Co2GePSr (I4mm, No. 107), lead atom occupying a germanium lattice site, 1/5 substitution by HSE → substitution energy E_sub 1.3 eV
CaTlI3, Hg substituting for Tl in a sheet, 1 in 6 by r²SCAN+rVV10 (remark: doubtful: it includes the strain energy of another functional's geometry) → substitution energy E_sub 1.7 eV